At the r2SCAN+rVV10 level, SiF4 adsorbed on hydroxylated bixbyite In2O3(111), with 3.4 bridging OH per nm² (coverage 0.56 per nm², intact) (remark: not checked against measurements) shows an electronic adsorption energy ΔE_ads, exothermic negative of -1.69 eV.